First-principles data

NiAs-type SnPt [P6₃/mmc], (112̄0) facet, 8.2 Å thick by r²SCAN (remark: doubtful: it includes the strain energy of another functional's geometry) → surface energy per unit area 1.18 J/m^2
IrMn₃ [P6₃/mmc], (0001) facet, 8.0 Å thick by PBE (remark: doubtful: it includes the strain energy of another functional's geometry) → surface energy per unit area 2.62 J/m^2
In₂Sr [P6₃/mmc], (101̄1) facet, 7.6 Å thick by PBEsol → surface energy per unit area 0.87 J/m^2
Mo₂W₃Nb₂ [C2/m], (001) facet, 14.0 Å thick by LDA → surface energy per unit area 3.98 J/m^2
SiGe₅C₆ [P31m], (101̄0) facet, 14.3 Å thick by LDA (remark: doubtful: it includes the strain energy of another functional's geometry) → surface energy per unit area 1.29 J/m^2
ordered In₀.₄Al₀.₆Sb [R3m], (112̄0) facet, 6.7 Å thick by PET-OMat-S (machine-learned potential) → surface energy per unit area 0.45 J/m^2
ordered Zr₀.₅Ti₀.₅N [P4/mmm], (110) facet, 4.5 Å thick by PBEsol → surface energy per unit area 1.65 J/m^2
anatase-type ZrO2 [I41/amd], (110) surface, 5.7 Å film by rigid-ion Morse (force field) → surface energy per unit area 2.64 J/m^2 [lab value: ZrO2 (monoclinic, P21/c): mean surface energy 3.4 J/m² (surface enthalpy, anhydrous surface, averaged over facets, calorimetry on nanoparticles)]
B1 strontium monotelluride, (110) facet, 4.7 Å thick by vdW-DF (remark: doubtful: it includes the strain energy of another functional's geometry) → surface energy per unit area 0.59 J/m^2
A-type scandium sesquioxide, (0001) facet, 11.1 Å thick by PET-MAD-S 1.6+D3(BJ) (machine-learned potential) → surface energy per unit area 0.91 J/m^2
PtNiAl2 [I4/mmm], (100) surface, 10.4 Å film by r²SCAN → surface energy per unit area 1.46 J/m^2
omega-phase titanium, (101̄0) facet, 16.7 Å thick by PET-OMat-S (machine-learned potential) → surface energy per unit area 1.96 J/m^2 [lab value: Ti (phase not stated): mean surface energy 1.69 J/m² (solid-vapor, at the melting point)]